- La4CuZn (P4/mmm), (110) surface, 7.9 Å film: HSE06 hybrid DFT (remark: doubtful: it includes the strain energy of another functional's geometry) surface energy per unit area 0.73 J/m2
- hexagonal MoNi7 (P-6m2, No. 187), neutral vacant nickel site (site 1 of 3), 24-atom cell, Mo-rich growth conditions: SevenNet-0 (machine-learned potential) energy of formation 1.21 eV